DFT results

formula	space group	case	method	result
MoW₃Se₈	P-6m2	lattice parameters set to W₃MoS₈ values	DFT-r2SCAN	hole mass (harmonic mean over directions) 0.856 m_e
RuNbSb half-Heusler	-	-	DFT-r2SCAN	lowest optical phonon at the zone centre (negative if imaginary) 187.3 cm⁻¹